crystal; method; remark; E_seg relative to the most stable bulk Au site (negative = bound) [eV]
Cr transport along the Σ7 symmetric tilt grain boundary of fcc Au (boundary plane (321), tilt axis [-111]); RPBE; the same calculation in r2SCAN missed its lab check; -0.01